Calculated properties

## N on O's site near the interface of amorphous HfO2 on amorphous InGa3Zn2O8, 2.3 Å into the amorphous InGa3Zn2O8 from interface 1
TASK results
remark: one site in one model; a metastable level in HSE06; includes a wider rearrangement of the stack; the same calculation in HSE06 missed its lab check
trap energy E_T − E_V for the +3/+2 transition, with respect to the a-InGa3Zn2O8 valence band: 1.44 eV
trap energy E_T − E_V for the +2/+1 transition, with respect to the a-InGa3Zn2O8 valence band: 1.27 eV

## interstitial O near the interface of amorphous Al2O3 on amorphous InGa3Zn2O8, 1.9 Å into the amorphous InGa3Zn2O8 from interface 1, bonded to 2 Ga + 1 Zn at charge +1, bonded to 1 Ga + 1 In + 1 Zn at charge -2
HISS results
remark: one site in one model; the defect moves or rebonds away from this site; the same calculation in HSE06 missed its lab check
trap energy E_T − E_V for the +1/0 transition, with respect to the a-InGa3Zn2O8 valence band: 2.14 eV